* amorphous HfO2 with 6.7×10¹⁴ OH/cm², reaction HfCl4 → HfCl3* + Cl* at a full inhibitor layer of 1,2,4-triazole (bound by triazole + OH* → C2H2N3* + H2O; 4.2 per nm²), less one molecule per cell,, A = 1.19 nm², P = 10 Pa: transition-state theory on optB88-vdW//r²SCAN+rVV10 (remark: not checked against measurements; an unconfirmed saddle; one patch of a glass that a learned potential made; the product can fall back, so it assumes a further step that takes 1 s; with estimated vibrations) log10 of the net rate per site in s⁻¹, ignoring competing reactions (150 °C) -0.5, log10 of the net rate per site in s⁻¹, ignoring competing reactions (250 °C) -0.5, log10 of the net rate per site in s⁻¹, ignoring competing reactions (350 °C) -2.3
* clean (110) surface of tungsten, reaction MoCl5 → MoCl4* + Cl* at a full inhibitor layer of acetone (bound by acetone → C3H5O* + ½ H2; 4.7 per nm²), A = 1.48 nm², P = 10 Pa: transition-state theory on r²SCAN+rVV10 (remark: not checked against measurements; a product has no bond to the surface, and might desorb; an unconfirmed saddle; each molecule is taken to wait as the bound ion; the adsorbed precursor is ionized, so this holds only at about one per cell; the inhibitors move aside, over an unknown barrier; the product can fall back, so it assumes a further step that takes 1 s; with estimated vibrations) log10 of the net rate per site in s⁻¹, ignoring competing reactions (250 °C) -2.6, log10 of the net rate per site in s⁻¹, ignoring competing reactions (400 °C) -2.3, log10 of the net rate per site in s⁻¹, ignoring competing reactions (550 °C) -3.7
* bare Cu(111), (cyclopentadienyl)trimethoxohafnium adsorbed on a full inhibitor layer of aniline (bound by aniline → C6H6N* + ½ H2; 5.4 per nm²), less one molecule per cell,, 1.48 nm² cell: rev-vdW-DF2//r²SCAN+rVV10 (remark: not checked against measurements) molecular adsorption energy (negative if bound) -0.50 eV
* bare TiN(100), MoCl5 adsorbed on a full inhibitor layer of benzoic acid (bound by PhCOOH → C7H5O2* + ½ H2; 5.6 per nm²), 1.78 nm² cell: transition-state theory on r²SCAN+rVV10 (remark: not checked against measurements; each molecule is taken to wait as the bound ion; the adsorbed precursor is ionized, so this holds only at about one per cell; with estimated vibrations) Arrhenius activation energy of molecular desorption (400 °C) 1.98 eV, log10 of the prefactor of molecular desorption in s⁻¹ (400 °C) 16.8, log10 of the rate constant of molecular desorption in s⁻¹ (250 °C) -2.3, log10 of the rate constant of molecular desorption in s⁻¹ (400 °C) 2.0, log10 of the rate constant of molecular desorption in s⁻¹ (550 °C) 4.7
* clean (0001) surface of ruthenium, reaction Hf(NMe2)4 → C8H23HfN4* + H* (by C-H scission; Hf(NMe2)4 = tetrakis(dimethylamido)hafnium) at a full inhibitor layer of benzenethiol (bound by PhSH → C6H5S* + ½ H2; 1.9 per nm²), 1.57 nm² surface unit cell: r²SCAN+rVV10 (remark: the inhibitors move aside, over an unknown barrier) Bader charge of the reacting Ru atom at the transition state 0.02 e, Bader charge of the reacting C atom at the transition state 0.71 e, Bader charge of the reacting H atom at the transition state -0.24 e
* amorphous SiO2 with 4.1×10¹⁴ OH/cm², reaction [C6H5O]* + MoCl5 → Cl* + [C6H5O]MoCl4 at a full inhibitor layer of phenol (bound by phenol + OH* → C6H5O* + H2O; 4.1 per nm²), less one molecule per cell,, 1.45 nm² surface unit cell: r²SCAN+rVV10 (remark: not checked against measurements; one patch of a glass that a learned potential made; the slab has a lower form) reaction energy (from the separated reactants to the adsorbed products) -0.59 eV, reaction energy (from the separated reactants to the separated products) 0.36 eV
* amorphous MoO3 with an OH density of 4.1 nm⁻², as a model of native Mo oxide, reaction [C6H6N]* + Ru(EtCp)2 → EtCp* + [C6H6N]Ru(EtCp) (Ru(EtCp)2 = bis(ethylcyclopentadienyl)ruthenium) at a full inhibitor layer of aniline (bound by aniline + OH* → C6H6N* + H2O; 2.7 per nm²), A = 1.46 nm², P = 10 Pa: transition-state theory on r²SCAN+rVV10 (remark: not checked against measurements; a structure isn't fully relaxed; from a constrained structure, not a true saddle; one patch of a glass that a learned potential made; with estimated vibrations) log10 of the prefactor of the reaction from the adsorbed state in s⁻¹ (250 °C) 13.6, log10 of the rate constant of the reaction from the adsorbed state in s⁻¹ (250 °C) -7.4
* amorphous Al2O3 with 7.2×10¹⁴ OH/cm², reaction C10H23OSi* + H2 → C10H24OSi + H* at a full inhibitor layer of (dimethylamino)dimethyl(octyl)silane (bound by SiMe2(nOct)(NMe2) + H* → SiC10H23* + C2H7N; 2.7 per nm²), 1.11 nm² surface unit cell: ωB97M-V//r²SCAN+rVV10 (remark: r2SCAN+rVV10 missed its lab check on layers' densities and losses; crowded by its periodic images; one patch of a glass that a learned potential made; the slab has a lower form) transition-state energy (relative to the separated reactants) 1.73 eV
* clean (110) surface of molybdenum, reaction ZnEt2 → C4H9Zn* + H* (by C-H scission; ZnEt2 = diethylzinc) at a full inhibitor layer of butanethiol (bound by BuSH → C4H9S* + ½ H2; 5.9 per nm²), 1.54 nm² surface unit cell: rev-vdW-DF2//r²SCAN+rVV10 (remark: not checked against measurements; other bonds change too; the inhibitors move aside, over an unknown barrier) reaction energy (from the separated reactants to the adsorbed products) 0.47 eV